Computed values

A dilute substitutional B impurity at the Si site (B_Si) in Ti8GeSi7 in P-1 was studied in r²SCAN, where its ΔH_soln (at solute saturation) equals 1.26 eV and its relaxation volume ΔV_rel equals -8.2 Å³ per solute atom.
Within r²SCAN, a (101)-oriented surface of Ta2Co2AlSb in I-42d (outermost layer Co, subsurface TaSb, Co and TaAl) is found to have a work function of 4.07 eV.